Simulation summary

| Formula | Space group | Case | Functional | Result |
|---|---|---|---|---|
| Mo₂C (121) surface | Pbcn | slab: large | r2SCAN meta-GGA | adsorption energy of H2O by r2SCAN -1.14 eV; adsorption energy of NH3 by r2SCAN -1.62 eV; adsorption energy of H2O less that of NH3 by r2SCAN 0.48 eV |
| IrPt | P4/nmm | (104) surface, slab: large | r2SCAN meta-GGA | adsorption energy of H2O by r2SCAN -0.57 eV; adsorption energy of NH3 by r2SCAN -1.34 eV; adsorption energy of H2O less that of NH3 by r2SCAN 0.78 eV |
| MoReIr₂ (100) surface | Pmm2 | slab: large | r2SCAN meta-GGA | adsorption energy of H2O by r2SCAN -0.79 eV; adsorption energy of NH3 by r2SCAN -1.22 eV; adsorption energy of H2O less that of NH3 by r2SCAN 0.42 eV |
| CaCu7O12 | Im-3 | (110) surface | r2SCAN meta-GGA | adsorption energy of H2O by r2SCAN -0.88 eV; adsorption energy of NH3 by r2SCAN -1.40 eV; adsorption energy of H2O less that of NH3 by r2SCAN 0.52 eV |
| KSc₃O₅ (100) surface | Pnma | - | r2SCAN meta-GGA | adsorption energy of H2O by r2SCAN -0.96 eV |
| IrZn | P-6m2 | (10-10) surface, slab: large | r2SCAN meta-GGA | adsorption energy of H2O by r2SCAN -0.40 eV; adsorption energy of NH3 by r2SCAN -0.71 eV; adsorption energy of H2O less that of NH3 by r2SCAN 0.31 eV |
| ReMn₇Co₁₆Si₈ (110) surface | Fm3̄m | slab: large | r2SCAN meta-GGA | adsorption energy of H2O by r2SCAN -0.67 eV; adsorption energy of NH3 by r2SCAN -1.25 eV; adsorption energy of H2O less that of NH3 by r2SCAN 0.58 eV |